DFT results

According to r2SCAN meta-GGA, LaRhGa3 (I4mm, #107) has a formation energy of -0.8 eV/atom.
According to r2SCAN+rVV10, Zr2S3Se (Pm, #6) has a volume of 23 Å³/atom.